Simulation summary

β1-Cu3Al in Fm-3m / DFT (r2SCAN) / width of the clear window above the lowest plasmon: 0.01 eV / width of the hyperbolic range of photon energy: 0.00 eV / chroma C*: 48 / lightness L*: 91 / redness a*: 5 / yellowness b*: 48